Simulation summary

Crystal, Space group, Theory, Remark, Result
Zn2Au3Sr, P6/mmm, PBEsol+SOC, doubtful: it includes the strain energy of another functional's geometry, E_f -0.5 eV atom⁻¹
LuH2I, R-3m, HSE06+D3(BJ), without LO-TO splitting, highest-frequency Γ mode without LO–TO splitting 1263 cm-1